Computed values

We ran r2SCAN+rVV10 on P42/nmc tetragonal Hf0.5Zr0.5O2:(Ga,F), Ga on 3.12% of cation sites, F on 1.56% of anion sites (fully relaxed, single Zr16Hf15GaO63F SQS) (remark: not checked against measurements) and found that its mean electronic dielectric constant is 4.87.
When a C atom (in C5HCuF6O2; bonded to O and 2 C; one of 2 alike) of the adsorbed product of the step Si-H* + Cu(hfac)2 → Si-Cu(hfac)* + Hhfac on Si(100)-(2×1) with the dangling bond of every dimer atom saturated by one H (surface coverage 0.85 nm⁻²) is calculated with PBEsol ΔSCF on r2SCAN+rVV10 geometries (remark: not checked against measurements; the product may have lower forms; less sure, as electrons probably drifted into a level that the hole pulls down), the C 1s chemical shift referenced to the carbon atom bonded to 4 H in the free CH4 molecule is 0.83 eV.